Computed values

| Compound | Symmetry | Case | Functional | Remark | net spin moment [μB per atom] | measured |
|---|---|---|---|---|---|---|
| rhombohedral CrBr3 | - | -0.5% (0001) biaxial strain | rev-vdW-DF2 | - | 0.75 | unstrained CrBr3 (R-3): saturation moment per atom 0.75 μB |
| Ba2HfRuO6 | P4/mmm | (001)-plane biaxial strain: +1.6%, cell clamped out of plane | DFT (PBEsol) | not the ground state | 0.16 | - |
| Fe4Co3Ni | Pmm2 | -2% (010) biaxial strain | DFT (PBE) | - | 1.57 | - |
| MoTiTe4 | P4/mmm | +0.75% (001) biaxial strain | vdW-DF-cx | - | 0.37 | - |